Computed values

| formula | symmetry | experimental value | functional | result |
|---|---|---|---|---|
| cubic V2NiS4 | Fd-3m | - | r2SCAN meta-GGA | density ρ 4.11 g/cm³; energy above the convex hull of competing phases 35 meV atom⁻¹; atomization energy per atom 4.68 eV per atom; density of states at the Fermi level 0.80 per eV per atom |
| orthorhombic Ni4KSe4 | Cmmm | - | r²SCAN+rVV10 | density ρ 5.07 g/cm³; energy above the convex hull of competing phases 62 meV atom⁻¹; atomization energy per atom 3.95 eV per atom; density of states at the Fermi level 0.70 per eV per atom |
| triclinic Mn6Ge11O28 | P-1 | - | r²SCAN+U+rVV10 | density ρ 5.43 g/cm³; energy above the convex hull of competing phases 34 meV atom⁻¹ |
| rhombohedral InPb2SbO6 | R3 | - | r²SCAN+rVV10 | density ρ 9.12 g/cm³; energy above the convex hull of competing phases 45 meV atom⁻¹; atomization energy per atom 4.46 eV per atom |
| MnSO4 | Cmcm | density = 3.47 g/cm³ (α, X-ray density, from lattice constants) | r²SCAN+U | density ρ 3.44 g/cm³ |
| hexagonal Ca3SbBO3 | P63/mmc | - | r2SCAN meta-GGA | density ρ 3.43 g/cm³; energy above the convex hull of competing phases -42 meV atom⁻¹; atomization energy per atom 5.54 eV per atom |
| Sr2HfSnN4 | R-3m | - | r2SCAN meta-GGA | density ρ 7.65 g/cm³; atomization energy per atom 5.05 eV per atom |
| Cu2GeSe3 | P3 | Cu2GeSe3 (tetragonal): density = 5.57 g/cm³ (experimental, not X-ray) | GGA-PBE | density ρ 5.32 g/cm³; energy above the convex hull of competing phases 74 meV atom⁻¹; atomization energy per atom 3.29 eV per atom; density of states at the Fermi level 0.55 per eV per atom |